[MACE-MPA-0 (machine-learned potential)] NaCdPS4 [I-4], (100)-oriented surface, d_slab = 9.6 Å: specific surface energy = 0.2 J/m^2
[HISS] Zr5N5O2 [C2/m], neutral Zr vacancy (next to 4 N and 2 O), supercell size: 36 atoms (remark: doubtful: the average over energy may be far from the value at the Fermi level itself, and can even change the other way): DOS within ~0.4 eV of E_F = 0.117 states/eV per atom
[HISS] HfZr3CN3 [P4mm], (110)-oriented surface, d_slab = 4.6 Å: theoretical energy band gap = 0.0 eV
[r2SCAN] Ti3In2Se6 [C2/m], W substituting for Ti (site 2 of 2), sublattice concentration 1/9: DOS within ~0.4 eV of E_F = 0.446 states/eV per atom
[vdW-DF-C09] TaNiAl2 [P4/mmm]: DOS within ~0.2 eV of E_F = 0.461 states/eV per atom, mean Fermi speed = 4.335 10⁵ m/s
[r²SCAN+D3(BJ)] AlB2 [P6/mmm], Ge substituting for Al, 1 in 8: substitution energy E_sub = 2.8 eV
[HSE06] Pt4AgCu5, (101) slab, ~8 Å thick ({501} of the parent tetragonal lattice), outermost Cu replaced by Co: theoretical energy band gap = 0.0 eV
[OFR2] Rh2CoAl3 [P4/mmm]: DOS within ~0.4 eV of E_F = 0.275 states/eV per atom, spin polarization ratio near the Fermi energy = 23.72 %, largest on-site spin moment = 0.471 Bohr magnetons
[HSE06] Mg4SnTeSe4 [Cm]: theoretical energy band gap = 2.2 eV
[mTASK] HfRh3Ge2 [P63/mmc]: DOS within ~0.4 eV of E_F = 0.265 states/eV per atom
[r²SCAN+D3(BJ)] ZnTe [P-3m1], neutral Zn interstitial, 36-atom cell: M_tot per cell = 0.000 Bohr magnetons, largest on-site spin moment = 0.000 Bohr magnetons
[PBEsol] Cu2HgSiTe4 [Pmn2_1]: volume per atom = 27 Å³ per atom
[PBEsol] LaNbMnGe2 [I-4m2], (100)-oriented surface, d_slab = 8.1 Å: net spin moment = 0.4 Bohr magnetons per atom
[r²SCAN+rVV10] Ge2BiSb3Te8 [Pm]: electron band mass = 0.18 m_0
[WC] LaPd4Ge2 [P42/mnm], (001) surface, 5.9 Å film: theoretical energy band gap = 0.0 eV
[HSE06] cadmium silicon phosphide chalcopyrite, Cr substituting for Cd, sublattice concentration 1/10: substitution energy E_sub = 0.1 eV